NaLaTe2 (R-3m), (0001) facet
functional: r2SCAN+rVV10
E_vac − E_VBM: 3.90 eV

TiTa3S6 (P6_322)
functional: r2SCAN+rVV10
ΔE_f: -1.43 eV per atom